DFT results

formula, case, method, remark, segregation energy from its most stable site in bulk Mo (negative if bound) (most stable site) [eV]
bcc Mo Σ17(530)/[001] symmetric tilt GB with Cl solute atoms, solute coverage of 1.15 nm⁻², DFT (r2SCAN), this method missed its lab check, -2.05